Computed values

a-SiO2 (4.1 OH/nm²), full inhibitor layer of (tert-butyl)(dimethylamino)dimethylsilane (bound by SiMe2(tBu)(NMe2) + H* → SiC6H15* + C2H7N), in-plane cell area 1.45 nm², areal density of 2.1 molecules/nm² by HSE06-D3(BJ)//r²SCAN+rVV10 (remark: r2SCAN+rVV10 missed its lab check on layers' densities and losses; one patch of a glass that a learned potential made; the slab has a lower form) => reaction energy per molecule, averaged over the layer -1.07 eV, reaction energy of re-inserting the least stable molecule into the layer -0.83 eV
bare Ru(0001), full inhibitor layer of bis(dimethylamino)dimethylsilane (bound by SiMe2(NMe2)2 → SiC6H17N2* + ½ H2), 1.57 nm² cell, 1.9 molecules per nm² by r²SCAN+rVV10 (remark: this method missed its lab check on layers' densities and losses) => reaction energy per molecule, averaged over the layer -1.46 eV, reaction energy of re-inserting the least stable molecule into the layer -0.79 eV
amorphous Si3N4 with 4.3 NH2 and 4.3 NH per nm², full inhibitor layer of hexafluoroacetylacetone (enol) (bound by Hhfac + NH2* → C5HO2F6* + NH3), 1.16 nm² cell, 1.7 molecules per nm² by r²SCAN+rVV10 (remark: this method missed its lab check on layers' densities and losses; one patch of a glass that a learned potential made; the slab has a lower form) => reaction energy per molecule, averaged over the layer -0.69 eV, reaction energy of re-inserting the least stable molecule into the layer -0.72 eV
a-Al2O3 (7.2 OH/nm²), full inhibitor layer of methoxytrimethylsilane (bound by SiMe3(OMe) + H* → SiC3H9* + CH4O), in-plane cell area 1.11 nm², areal density of 2.7 molecules/nm² by optB88-vdW//r²SCAN+rVV10 (remark: r2SCAN+rVV10 missed its lab check on layers' densities and losses; one patch of a glass that a learned potential made; sensitive to the site; the slab has a lower form; this layer may not form) => reaction energy per molecule, averaged over the layer -0.59 eV, reaction energy of re-inserting the least stable molecule into the layer -0.64 eV
clean W(110) surface, full inhibitor layer of diethyl sulfide (bound by Et2S → C2H5S* + C2H5*), in-plane cell area 1.48 nm², areal density of 2.7 molecules/nm² by r²SCAN+rVV10 (remark: this method missed its lab check on layers' densities and losses) => reaction energy per molecule, averaged over the layer -3.30 eV, reaction energy of re-inserting the least stable molecule into the layer -2.55 eV
bare Cu(100), full inhibitor layer of (dimethylamino)trimethylsilane (bound by SiMe3(NMe2) → SiC5H14N* + ½ H2), 1.01 nm² cell, 2.0 molecules per nm² by r²SCAN+rVV10 (remark: this method missed its lab check on layers' densities and losses; the full layer is unfavourable at 200 °C and 100 Pa) => reaction energy per molecule, averaged over the layer -0.43 eV, reaction energy of re-inserting the least stable molecule into the layer -0.29 eV
bare Mo(110), full inhibitor layer of butylamine (bound by BuNH2 → C4H10N* + ½ H2), 1.54 nm² cell, 5.9 molecules per nm² by r²SCAN+rVV10 (remark: this method missed its lab check on layers' densities and losses) => reaction energy per molecule, averaged over the layer -1.55 eV, reaction energy of re-inserting the least stable molecule into the layer -1.31 eV
clean TiN(100) surface, full inhibitor layer of benzotriazole (bound by benzotriazole → C6H4N3* + ½ H2), in-plane cell area 1.78 nm², areal density of 5.0 molecules/nm² by rev-vdW-DF2//r²SCAN+rVV10 (remark: r2SCAN+rVV10 missed its lab check on layers' densities and losses; its electronic state is in doubt) => reaction energy per molecule, averaged over the layer -1.74 eV, reaction energy of re-inserting the least stable molecule into the layer -0.88 eV